{"compound": "w-AlN", "system": "under biaxial strain of +1% in the (0001) plane, other dimensions fixed", "method": "DFT (PBEsol)", "elastic strain energy [meV atom⁻¹]": 3.190, "mean in-plane stress σ_∥ (positive = tensile) [GPa]": 4.965}
{"compound": "α-Co", "space_group": "P63/mmc", "system": "-1% [0001] uniaxial strain", "method": "DFT (PBEsol)", "density of states N(E) averaged over approximately E_F ± 0.2 eV [states/eV per atom]": 0.821, "mean Fermi velocity ⟨v_F⟩ [10⁵ m/s]": 3.805, "spin polarisation near the Fermi level [%]": -59.61, "largest local magnetic moment (spin contribution) [μ_B]": 1.563, "elastic strain energy [meV atom⁻¹]": 1.340, "σ (uniaxial, tension positive) [GPa]": -4.180, "experimental value": "unstrained Co (P63/mmc): ordered moment = 1.72 μB (for Co, 0 K, neutron diffraction)"}
{"compound": "Ge3Hf3N8", "space_group": "Imm2", "method": "DFT (PBE)", "remark": "doubtful", "formation energy [eV/atom]": -0.7}
{"compound": "trigonal MgZn5O6", "space_group": "P31m", "system": "under biaxial strain of -2.25% in the (0001) plane", "method": "rigid-ion Morse (force field)", "elastic strain energy [meV atom⁻¹]": 7.207, "mean in-plane stress σ_∥ (positive = tensile) [GPa]": -4.545}